Simulation summary

Within PBE0-D3(BJ)//ωB97X-D3(BJ), the gas-phase dissociative ionization e⁻ + Ta(CF3)Cl4 → Ta(CF3)Cl3⁺ (rearranged) + Cl + 2 e⁻ (remark: not checked against measurements) is found to have a minimum energy thermochemically required for the reaction at 0 K of 10.56 eV.
Within DFT-r2SCAN, w-Al0.75Sc0.25N:Ga with Ga at 16.7% of cation sites ((0001) thin film, in-plane biaxial strain 0%, one Al28Sc12Ga8N48 quasirandom supercell, homogeneous ferroelectric switching along the path through the planar h-BN-like configuration) (remark: not checked against measurements) is found to have a switching barrier Eb of 339.0 meV per formula unit and a ΔE(reversed − initial), same dopant site occupancy of 4.7 meV per formula unit.
CN/Ru(10-11) (slab area 0.93 × 10⁻¹⁴ cm² per cell) was studied in r2SCAN+rVV10//rev-vdW-DF2, where its adlayer formation energy per adsorbate at 1.1 nm⁻², from CH4(g), NH3(g) and H2(g) equals 1.23 eV, its adlayer formation energy per adsorbate at 2.2 nm⁻², from CH4(g), NH3(g) and H2(g) equals 1.23 eV, its adlayer formation energy per adsorbate at 3.2 nm⁻², from CH4(g), NH3(g) and H2(g) equals 1.28 eV, its adlayer formation energy per adsorbate at 4.3 nm⁻², from CH4(g), NH3(g) and H2(g) equals 1.39 eV, its adlayer formation energy per adsorbate at 5.4 nm⁻², from CH4(g), NH3(g) and H2(g) equals 1.58 eV and its adlayer formation energy per adsorbate at 7.6 nm⁻², from CH4(g), NH3(g) and H2(g) equals 1.84 eV.
An O atom (bonded to 2 In and 1 Ga at 1.84 to 2.26 Å) in InGaZnO4 quenched into the amorphous state at 270 K ps⁻¹ (non-defective cell, melt-quench realization 8) was studied in HSE06 on r2SCAN geometries (remark: such values missed their lab check; a learned potential made the glass), where its ¹⁷O QCC (C_Q) equals 4.26 MHz.
the gas-phase dissociation BCl2(OtBu)⁻ → BCl(OtBu)⁻ (as loosely held pieces) + Cl was studied in ωB97M-V//ωB97X-D3(BJ) (remark: not checked against measurements; the ion is at best metastable; a dipole-bound anion wouldn't show in this basis), where its energy change on dissociation at 0 K equals 3.36 eV.
w-AlN:Y with Y at 16.7% of cation sites (σ = 0, single SQS configuration, Al40Y8N48) was studied in DFT-HSE06 (remark: this method missed its lab check), where its theoretical band gap Eg (counting any defect levels) equals 4.66 eV.
Within transition-state theory on PBEsol, a single Ir adatom at an Mn-substituted B-type step of Ir(111), with every second edge atom replaced by Mn (remark: the same calculation in r2SCAN+rVV10 missed its lab check on barriers; the adatom is metastable, as it's lower once it enters or rearranges the surface; the added element's arrangement is assumed) is found to have a terrace site-to-site jump frequency per path at 25 °C of 530000 s⁻¹, a terrace site-to-site jump frequency per path at 100 °C of 1.2e+07 s⁻¹, a terrace site-to-site jump frequency per path at 250 °C of 3.9e+08 s⁻¹ and a terrace site-to-site jump frequency per path at 400 °C of 2.8e+09 s⁻¹.
Within LC-ωPBE-D3(BJ)/SMD//B3LYP-D4, Ge–Si scission by 2 HF(aq) in the Ge(SiH3)(OH)2-SiH3 cluster representing SiGe (1 M pre-complexed etchant, +3 explicit H2O, direct reaction, no adduct formed) (remark: this method missed its lab check; ωB97M-V's barriers for Ge and SiGe are far above those from measured etch rates) is found to have an effective activation Gibbs energy at 25 °C (maximum rise above the lowest preceding minimum, reactants included) of 166.7 kJ mol⁻¹ and a common logarithm of the transition-state theory (TST) rate per bond per second with 1 molar pre-associated etchant at 25 °C of -16.4.
2-atom Al cluster on H-passivated Si(111) with one H per surface Si atom (lowest-lying isomer found, unreacted with the support) was studied in HSE06+D3(BJ)//r2SCAN+rVV10 (remark: the same calculation in r2SCAN+rVV10 missed its lab check; rests on an intact structure that is metastable against reacting with the surface; the program warned about an electronic state), where its average adatom–adatom binding energy per atom of the cluster, isolated-adatom reference (positive = attractive) equals 0.34 eV and its energy required to detach a single atom from the cluster onto the bare surface as an isolated adatom equals 0.68 eV.
A Zn atom (bonded to 4 O; to 5 O without the defect; 3.77 Å from the defect) at interstitial H (charge -1; as H on metal; nearest metals Ga at 1.6 Å, Ga at 2.4 Å, Zn at 2.5 Å, Zn at 3.0 Å and In at 3.5 Å) in amorphous oxide with a metal composition of In:Ga:Zn = 2:2:1 was studied in DFT-r2SCAN (remark: not checked against measurements; a learned potential made the glass; usually not the lowest form at this charge; includes a lasting rearrangement of the glass; without the cell's charged background, about 0.2 eV higher per unit of positive charge; with the core hole its sign may differ), where its Zn 1s binding energy shift without final-state effects, relative to the Zn average in the defect-free film equals -0.18 eV and its ΔEB(Zn 1s, initial state) with respect to the same site in the defect-free cell equals -0.19 eV.
Within r2SCAN+rVV10, cation–anion codoped Pca2₁ Hf0.5Zr0.5O2 (Gd on 6.25% of cation sites, F on 3.12% of anion sites) (σ = 0, single SQS configuration, Hf15Zr15Gd2O62F2) is found to have a cell volume normalized per cation site of 34.00 Å³ and an average polar distortion amplitude per anion, measured from the fluorite positions of 0.285 angstrom.
Within RPBE, Mo_1 on Co(0001) (remark: the same calculation in r2SCAN+rVV10 missed its lab check on barriers; functionals disagree on its spin) is found to have a lowest-barrier direction's hop activation energy of 0.306 eV.
Within PBE0-D3(BJ) on r2SCAN+rVV10 geometries, one Kr atom in a-SiO2 (bottleneck geometry for a single cell: centre to nearest atom of the empty glass 2.18 Å, ring composition 9 Si and 9 O, shortest guest–glass separation Kr···O 2.70 Å) (remark: not checked against measurements; a learned potential made the glass) is found to have a permeation barrier (highest point on the lowest-barrier path through the glass, relative to the free gas) of 1.63 eV and an activation energy for diffusion, from the most stable site to the top of the easiest path through the glass of 2.00 eV.
surface decomposition of SiBr2I* to SiBrI* + Br* on the Si termination of Mo3Si(110) was studied in harmonic transition-state theory on r2SCAN+rVV10//rev-vdW-DF2 (remark: the same calculation in rev-vdW-DF2 missed its lab check on barriers), where its log10 k_fwd (s⁻¹) at 200 °C equals 9.7, its log10 k_fwd (s⁻¹) at 300 °C equals 10.2, its log10 k_fwd (s⁻¹) at 400 °C equals 10.6 and its log10 of the site-normalized backward rate constant in s⁻¹ at unit coverages, 300 °C equals 10.4.
Within rev-vdW-DF2, RhAl(110), Al/Rh-terminated: CN* → C* + N* (remark: not checked against measurements) is found to have a reaction energy with each species adsorbed separately of 1.50 eV.
Within a collision-limit estimate on PBE0-D3(BJ), the gas-phase reaction HfCl3(hmds) → HfCl3 + hmds (hmds: bis(trimethylsilyl)amido) (remark: not checked against measurements) is found to have an upper bound on log10(k∞/s⁻¹) at 200 °C of -30.8, an upper bound on log10(k∞/s⁻¹) at 300 °C of -21.8 and an upper bound on log10(k∞/s⁻¹) at 400 °C of -15.5.